AgGe2O2(AsO4) (C2/c) by r2SCAN → elastic constant (C11) 95.5 GPa, elastic constant (C12) 53.7 GPa, elastic constant (C13) 46.3 GPa, elastic constant (C22) 87.9 GPa, elastic constant (C23) 56.8 GPa, elastic constant (C33) 157 GPa
hexagonal WK6P4 (P6_3mc, no. 186) by r²SCAN+rVV10 → formation energy -0.55 eV/atom